DFT results

[r2SCAN] amorphous InGaZnO4, In atom (bonded to 5 O; 2.57 Å from the defect) at interstitial H (charge +1; as a hydroxyl; nearest metals In at 2.6 Å, Ga at 2.7 Å, Zn at 2.7 Å, Zn at 2.8 Å and Ga at 3.0 Å) (remark: such values missed their lab check, which had only other elements; a learned potential made the glass): ¹¹⁵In quadrupolar coupling constant C_Q = -235 MHz, asymmetry parameter η of the electric field gradient tensor = 0.66